Formula & Theory & Remark & Result \\
\hline
film of ZnAl2S4 (110) on cubic GeTe (110) & r2SCAN+rVV10 & - & work of separation 0.49 J/m²; shortest distance across 2.37 Å; interface dipole 0.34 eV \\
film of Cs2ZrCl6 (110) on ZrS3 (001) & r2SCAN+rVV10 & - & work of separation 0.16 J/m²; shortest distance across 3.57 Å; interface dipole 0.04 eV \\
film of NbB2 (0001) on 6H SiC (0001)B & r2SCAN+rVV10 & this method failed a lab check: work of separation & work of separation 5.57 J/m² \\
P63/mmc Re(10-10) on P63/mmc ZrNi3(0001) & r2SCAN+rVV10 & - & work of separation 5.23 J/m²; shortest distance across 2.51 Å; contact potential 0.14 eV \\